Calculated properties

## HCO* → CH* + O* on Al/Rh-terminated RhAl(110)
optB88-vdW//rev-vdW-DF2 results
remark: the same calculation in rev-vdW-DF2 missed its lab check
energy barrier for the surface reaction from the adsorbed initial state: 1.08 eV

## detachment of the CCHCHCHCH ring from Ru(cyclo[CCHCHCHCH])(C$_2$H$_5$)(CO)$_2$* on Ru(0001), with the ring and Ru(C$_2$H$_5$)(CO)$_2$ both remaining adsorbed
RPBE//rev-vdW-DF2 results
remark: a ligand is bound by another atom than usual
energy barrier for the surface reaction from the adsorbed initial state: 1.13 eV

## RhO* dissociation to Rh* and O* on the Rh(211) surface
r²SCAN+rVV10//rev-vdW-DF2 results
remark: the same calculation in rev-vdW-DF2 missed its lab check; the slab's lower magnetic state isn't used
energy barrier for the surface reaction from the adsorbed initial state: 0.69 eV

## the reaction Co(iPr-amd)* → Co(CH3CH(CH2)NC(CH3)NCH(CH3)CH3)* + H* on Co(0001), iPr-amd: N,N'-diisopropylacetamidinate
rev-vdW-DF2 results
remark: this method missed its lab check
energy barrier for the surface reaction from the adsorbed initial state: 0.87 eV

## the reaction Mo(cyclo[CCHCHCHCH])(CH2CHCH2)(CO)2* → Mo(CH2CHCH2)(CO)2* + cyclo[CCHCHCHCH]* on Mo(321)
RPBE//rev-vdW-DF2 results
remark: the saddle has no imaginary mode on a rigid slab
energy barrier for the surface reaction from the adsorbed initial state: 0.29 eV

## reaction Sc(Me-amd)2* → Sc(Me-amd)* + Me-amd* on Al/Sc-terminated Al3Sc(111), Me-amd: N,N'-dimethylacetamidinate
rev-vdW-DF2 results
remark: this method missed its lab check
energy barrier for the surface reaction from the adsorbed initial state: 1.08 eV

## surface reaction CH$_2$CH* → CH$_2$C* + H* on the Si-terminated PtSi(011) surface (axes b < a < c)
optB88-vdW//rev-vdW-DF2 results
remark: the same calculation in rev-vdW-DF2 missed its lab check
energy barrier for the surface reaction from the adsorbed initial state: 2.10 eV

## the reaction cyclo[C(CH2CH3)(SiH)CHCHCHCH]* → (EtCp)* + SiH* on Ni-terminated δ-Ni2Si(100) (axes b < a < c)
r²SCAN+rVV10//rev-vdW-DF2 results
remark: the same calculation in rev-vdW-DF2 missed its lab check
energy barrier for the surface reaction from the adsorbed initial state: 0.74 eV

## CH$_2$OH(a) → HCHO(a) + H(a) on the Si-terminated (10-12) face of TaSi$_2$
r²SCAN+rVV10//rev-vdW-DF2 results
remark: the same calculation in rev-vdW-DF2 missed its lab check
energy barrier for the surface reaction from the adsorbed initial state: 0.89 eV

## SiHOH* → SiOH* + H* on the Mo/Si-terminated (110) surface of tetragonal MoSi$_2$
RPBE//rev-vdW-DF2 results
energy barrier for the surface reaction from the adsorbed initial state: 0.64 eV

## the reaction Ir(acac)2* → Ir(CH3C(O)CHC(CH2)O)(acac)* + H* on Al/Ir-terminated IrAl(110), acac: acetylacetonate
RPBE//rev-vdW-DF2 results
energy barrier for the surface reaction from the adsorbed initial state: 0.50 eV

## reaction B2* → 2 B* on Si-terminated CoSi$_2$(111)
RPBE//rev-vdW-DF2 results
remark: the saddle has no imaginary mode on a rigid slab; the barrier may be too low, as DFT didn't follow the whole path
energy barrier for the surface reaction from the adsorbed initial state: 1.58 eV

## CuI* dissociation to Cu* and I* on the Cu(111) surface
r²SCAN+rVV10//rev-vdW-DF2 results
remark: the same calculation in rev-vdW-DF2 missed its lab check
energy barrier for the surface reaction from the adsorbed initial state: 0.14 eV
apparent activation barrier, referenced to the gas-phase reactant: -2.99 eV

## fragmentation of adsorbed SiH$_2$Cl$_2$ into adsorbed SiHCl$_2$ and one hydrogen adatom on the Si-terminated (111) face of C54 TiSi$_2$ precovered with chlorine at an areal density of 10.3 atoms/nm², 1.36 nm² cell
optB88-vdW//rev-vdW-DF2 results
remark: the same calculation in rev-vdW-DF2 missed its lab check on clean surfaces' barriers; the surface itself rearranges; the layer rearranges into a lower form than its reference; an adsorbed state may be short-lived; the layer has a lower arrangement that the search missed; counts from the reactant's rearranged layer; the top may be too high, as its layer is in a higher form than the reactant's; may include a further rebuilding of the surface
energy barrier for the surface reaction from the adsorbed initial state: 1.57 eV

## Al(C$_2$H$_5$)$_3$* dissociation into Al(C$_2$H$_5$)$_2$* and C$_2$H$_5$* on the Al/Ni-terminated NiAl(110) surface
rev-vdW-DF2 results
remark: this method missed its lab check
energy barrier for the surface reaction from the adsorbed initial state: 0.22 eV
apparent activation barrier, referenced to the gas-phase reactant: -0.98 eV

## CH$_3$NHCHCH$_2$* → CH$_3$NHCCH$_2$* + H* on Co/Si-terminated CoSi(100)
rev-vdW-DF2 results
remark: this method missed its lab check
energy barrier for the surface reaction from the adsorbed initial state: 0.87 eV
apparent activation barrier, referenced to the gas-phase reactant: -0.94 eV

## H atom transfer from adsorbed CH$_3$NH$_2$ to the Al-terminated θ-CuAl$_2$(001) surface, leaving CH$_3$NH*
r²SCAN+rVV10//rev-vdW-DF2 results
remark: the same calculation in rev-vdW-DF2 missed its lab check
energy barrier for the surface reaction from the adsorbed initial state: 0.96 eV
apparent activation barrier, referenced to the gas-phase reactant: -0.27 eV

## CH$_3$CH$_2$C(a) → CH$_3$CHC(a) + H(a) on the Al-terminated (110) face of Al$_3$Ta
r²SCAN+rVV10//rev-vdW-DF2 results
remark: the same calculation in rev-vdW-DF2 missed its lab check
energy barrier for the surface reaction from the adsorbed initial state: 1.04 eV

## the reaction Al(C2H5)2(Cp)* → Al(C2H5)(Cp)* + C2H5* on Al-terminated Al3Ti(110)
r²SCAN+rVV10//rev-vdW-DF2 results
remark: the same calculation in rev-vdW-DF2 missed its lab check; the barrier may be far too high, as the path may not begin at the reactant's lowest pose; the saddle is mainly another motion than the bond's breaking
energy barrier for the surface reaction from the adsorbed initial state: 0.66 eV
apparent activation barrier, referenced to the gas-phase reactant: -0.47 eV

## reaction C2H4* → 2 CH2* on Al-terminated γ-TiAl(110)
r²SCAN+rVV10//rev-vdW-DF2 results
remark: the same calculation in rev-vdW-DF2 missed its lab check; the slab's lower magnetic state isn't used
energy barrier for the surface reaction from the adsorbed initial state: 0.98 eV
apparent activation barrier, referenced to the gas-phase reactant: 0.56 eV

## loss of one H atom from adsorbed CCHCH$_2$CHC to the Ir(111) surface, leaving CCHCHCHC* and H*
RPBE//rev-vdW-DF2 results
energy barrier for the surface reaction from the adsorbed initial state: 1.23 eV

## SiHI$_3$* → SiHI$_2$* + I* on Ni/Si-terminated NiSi(111)
RPBE//rev-vdW-DF2 results
remark: the saddle is mainly another motion than the bond's breaking; further bonds break past the saddle; the reactant is unbound in this method, so this means little
energy barrier for the surface reaction from the adsorbed initial state: 0.19 eV

## conversion of the ring species cyclo[C(CH$_2$CH$_3$)CH$_2$CH$_2$CH$_2$CH]* to cyclo[C(CH$_2$CH$_3$)CH$_2$CH$_2$CHCH]* with release of H* onto Al/Co-terminated CoAl(110)
r²SCAN+rVV10//rev-vdW-DF2 results
remark: the same calculation in rev-vdW-DF2 missed its lab check; the slab's lower magnetic state isn't used
energy barrier for the surface reaction from the adsorbed initial state: 0.20 eV
apparent activation barrier, referenced to the gas-phase reactant: -1.14 eV

## Mo(OH)(a) → MoO(a) + H(a) on the Si-terminated (110) face of Mo$_5$Si$_3$
rev-vdW-DF2 results
remark: this method missed its lab check; the barrier may be too low, as DFT didn't follow the whole path
energy barrier for the surface reaction from the adsorbed initial state: 1.08 eV